Calculated properties

Calculations on Sc2InGa3N6 (Pm) with r2SCAN+D3(BJ)-ATM (remark: doubtful) yield a directionally averaged hole effective mass (harmonic mean) of 0.649 m_e.
With r2SCAN meta-GGA, we obtain for RuPt (P4/nmm) a cell volume per atom of 14 A^3/atom.
Calculations on ZrVAg (P4/nmm) with LDA+SOC yield a DOS near EF (about ±0.2 eV) of 0.839 states/eV per atom.
Calculations on Pb5Sn2S5Se2 (R3m) with MACE-MPA-0 (machine-learned potential) yield a lowest zone-centre optic mode frequency (negative when imaginary) of 18.86 cm-1.
With DFT (PBEsol), we obtain for SrCaLa4In2N2 (I4/mmm) (+2.4% uniaxial strain along [110]) (remark: doubtful: the average over energy may be far from the value at the Fermi level itself, and can even change the other way) a DOS near EF (about ±0.2 eV) of 0.544 states/eV per atom.
Calculations on MgLaAg2Zn2 (P-3m1) with HSE06 hybrid DFT yield a lowest zone-centre optic mode frequency (negative when imaginary) of 61.35 cm-1.
With PET-OMat-S (machine-learned potential), we obtain for CsSbTe2 (R3m) a modulus of rigidity (Hill average) of 11.18 GPa, a Hill Young's modulus EH of 28.75 GPa, an elastic modulus C11 of 33.08 GPa, an elastic modulus C12 of 12.68 GPa, an elastic modulus C13 of 17.57 GPa and an elastic modulus C33 of 42.50 GPa.
Calculations on Mg2PtSi (P63/mmc) with r2SCAN+D3(BJ)-ATM yield a DOS near EF (about ±0.2 eV) of 0.221 states/eV per atom.
With MS-PBEl, we obtain for BaHfBi2 (R-3m) a DOS near EF (about ±0.2 eV) of 0.242 states/eV per atom and a mean Fermi velocity ⟨vF⟩ of 5.865 10⁵ m/s.
Calculations on SrAu2Al2 (I4/mmm) with r2SCAN meta-GGA yield a cell volume per atom of 21 A^3/atom.
Calculations on YIn3O6 (R3) with HLE16 yield an average ε∞ of 3.820, a long-wavelength index of refraction (isotropic average) of 1.954 and a birefringence (ne − no) of -0.053.
With DFT (PBEsol), we obtain for SrAc2S2H4 (I4/mmm) a cell volume per atom of 18 A^3/atom.